Calculations on MgHf2B6 (P6/mmm, hexagonal) with HSE03 yield a calculated bandgap energy of 0.00 eV.
Calculations on Ca2AuO2I (R-3m, rhombohedral) (+1.5% equibiaxial strain in (10-10), other strain components zero) with DFT (r2SCAN) yield a calculated Eg^dir of 3.117 eV.
With r²SCAN+D3(BJ), we obtain for F (C2/m) (remark: doubtful) a volume of 14.2 Å3/atom.
With AK13, we obtain for CdGa4As4Se (R3m, rhombohedral) an electron effective mass of 0.09 m0.
Calculations on Co3Ni3Cu (Cm, monoclinic) with hybrid DFT (HSE06) yield a density of states N(E) averaged over approximately EF ± 0.2 eV of 0.213 states/eV per atom, a spin polarisation near the Fermi level of 0.10 % and a maximum site-projected spin moment of 2.158 μ_B.
Calculations on IrRhIn4 (P4/mmm, tetragonal) with SCAN yield a heat of formation of -0.32 eV per atom.
With DFT (PBEsol), we obtain for ZnY2SiN4 (I-42m) (on the lattice of ZnY2GeN4) a Voigt–Reuss–Hill shear modulus of 30.47 GPa, a VRH Young's modulus of 83.59 GPa, an elastic stiffness c11 of 145.2 GPa, an elastic stiffness c12 of 85.82 GPa and an elastic stiffness c13 of 90.97 GPa.
Calculations on antiperovskite tetracobalt nitride (ε_biax = +1.5% in the (001) plane) with PBEsol+SOC yield a magnetic moment per atom of 1.25 μ_B/atom.